Simulation summary

Calculations on InAlS$_3$ (P6$_3$/mmc) (-2% biaxial strain in the (10-10) plane) with HSE06@PBE yield a calculated E$_g$ of 2.2 eV.
With PBEsol+D3, we obtain for GaBAs$_2$ (Cm) (on the lattice of AlBAs2) a calculated E$_g$ of 0.3 eV.
Calculations on Hf2Si (I4/mcm) (+3% uniaxial strain along [100]) with DFT (PBEsol) yield a calculated E$_g$ of 0.0 eV.
With TPSSh, we obtain for MnAt$_2$ (C2/m) a calculated E$_g$ of 2.4 eV.